Simulation summary

Within PET-OMat-S (machine-learned potential), a neutral In-site vacancy (next to 1 N) in In5NAs4 [I-4, tetragonal] (pure-element reservoirs, 30-atom supercell) is found to have a defect formation energy of 2.97 eV.
GaAlNAs [P2221] was studied in r²SCAN+D3(BJ)-ATM, where its density of states within about 0.4 eV of the Fermi level equals 0.143 states/eV per atom.